Calculated properties

Compound	Case	Theory	Remark	Shortest bond length Ga-O [Å]	Longest bond length Ga-O [Å]	Bond length Ga-C (to the adsorbate) [Å]
bare β-Ga2O3(010)	surface Ga atom (bonded to 3 O, and to C of the adsorbate; 0.1 Å above the adsorbate-free surface's top heavy atom; one of 2 alike) beside reacted AlEt3 (split into C4H10Al (on Ga and O) and C2H5 (on Ga)), coverage 0.73 per nm²	r2SCAN+rVV10	the surface is metastable, as it has a lower form; other products may be lower	1.87	1.93	1.96